Computed values

D019 MgCd₃ [P6₃/mmc, No. 194] by r²SCAN+rVV10 -> computed band gap 0.00 eV; vs experimental value: band gap = 0 eV (DO_19, a metal, no gap)
tetragonal BeSiN₂ [P4̄m2, No. 115] by HSE06 with spin-orbit coupling where it matters, over all directions -> mean electron effective mass 0.36 m_e